Simulation summary

## hydroxylated α-cristobalite SiO2(101) (4.9 OH/nm², single silanols), etch step (*O)3ZrF + HCl(g) → (*O)2ZrClF···*OH (HCl adding across the Zr-O back bond; Zr in place of the reacting Si atom), in-plane cell area of 1.63 nm²
HSE06-D3(BJ)//r²SCAN+rVV10 with a ωB97M-V cluster correction results
remark: r2SCAN+rVV10 missed its lab check on barriers
transition-state energy relative to the separated reactants: -0.12 eV
reverse barrier: 0.55 eV